Calculated properties

1. MgO, Tc(Mg), charge state +2, S = 3/2, approximately Oh symmetry: PBEsol on HSE06 geometries net unpaired spin on all magnesium atoms combined 0.05 electrons, net unpaired spin on all oxygen atoms combined 0.75 electrons, net unpaired spin on all technetium atoms combined 2.20 electrons